Computed values

Crystal & System & Method & Remark & Zero-point correction to the reaction energy (from the separated reactants to the product) [eV] \\
\hline
Si(100)-(2×1), with one F on each dimer atom & etch step (*Si)2(*SiF)SiF + HF(g) → (*Si)2SiF2 + *SiHF (HF breaking the Si-Si dimer bond; doped with As; As in place of a subsurface Si, two bonds from the site), 1.18 nm² cell & r²SCAN+rVV10 & a state is metallic, and so sensitive to the k-mesh; for very heavy doping, and the dopant's effect is uncertain by about 0.1 eV & 0.04 \\